Computed values

DFT (PBE) run on AuCsSe (Cmcm, no. 63) finished: electron band mass = 0.52 m_0
r²SCAN+D3(BJ) run on NbZrHfVO8 (I-4, no. 82), at a pressure of 4.5 GPa finished: maximum local spin moment = 1.486 Bohr magnetons
SevenNet-0 (machine-learned potential) run on ordered CoNiGe0.5Si1.5 (Pm, no. 6), -3% (001) biaxial strain finished: strain energy Es = 11.73 meV/atom, average of the two in-plane principal stresses (tension taken as positive) = -5.195 GPa
PBE+U run on CoMnV2As2 (R3m, no. 160) finished: electron band mass = 1.08 m_0